First-principles data

r2SCAN meta-GGA run on Tl3Zr6N4 (space group P-6m2) finished: ΔEf = -1.23 eV atom⁻¹
HSE06 hybrid DFT run on Cs2Ba2SrO4 (space group R-3m) finished: calculated direct band gap = 2.86 eV, calculated band gap with SOC = 2.60 eV
r2SCAN meta-GGA run on V8FeNi7Cu8 (space group Pm) finished: density = 8.24 g/cm^3, decomposition energy (negative if stable) = 62 meV per atom, cohesive energy = 4.47 eV atom⁻¹, D(EF) = 0.69 per eV per atom
r2SCAN meta-GGA run on BaRu21 (space group P-62m) finished: ΔEf = 0.14 eV atom⁻¹
DFT (PBEsol) run on Y2CdGa3Ge (space group P-3m1) finished: density = 6.51 g/cm^3, D(EF) = 0.37 per eV per atom
r2SCAN+rVV10 run on SnNb7S16 (space group Pmma) finished: maximum magnetic moment on an individual atom = 0.22 Bohr magnetons, magnetisation μ0M = 0.00 T, E(lowest non-FM order) − E(FM) = -9 meV per magnetic atom
r2SCAN+rVV10 run on Ca3C18F2 (space group Cm) finished: bulk modulus = 141 GPa
r2SCAN meta-GGA run on Sr2CaZn2 (space group I4/mmm) finished: density = 3.59 g/cm^3, decomposition energy (negative if stable) = 32 meV per atom, cohesive energy = 1.88 eV atom⁻¹, D(EF) = 0.71 per eV per atom
r2SCAN+rVV10 run on SiS2 (space group Fdd2) finished: density = 2.16 g/cm^3, decomposition energy (negative if stable) = 14 meV per atom, cohesive energy = 4.40 eV atom⁻¹ [experiment: SiS2 (Ibam): cohesive energy 4.21 eV per atom (heats of formation); SiS2 (orthorhombic, Ibam): density 2.04 g/cm³]
r2SCAN meta-GGA run on Mg11InSe8S4 (space group P1), (001) surface finished: surface energy σ = 0.53 J m-2
r2SCAN+U run on Mg5Ni2O8 (space group Immm) finished: bulk modulus = 161 GPa
r2SCAN meta-GGA run on BiMg4Se2I(103) slab (space group I-4) finished: surface energy σ = 0.43 J m-2
DD-RSH-CAM with spin-orbit coupling run on HfZrO4 (space group P212121) finished: calculated Eg^dir − Eg (DD-RSH-CAM) = 0.00 eV
r2SCAN+rVV10 run on Ra6AgS5 (space group Cmcm) finished: atomic volume = 36.2 Å³/atom
r2SCAN+rVV10 run on CdSe2O5 (space group P21/c) finished: bulk modulus = 20 GPa
r2SCAN+U run on LiCuO2 (space group P-4m2) finished: ΔEf = -1.21 eV atom⁻¹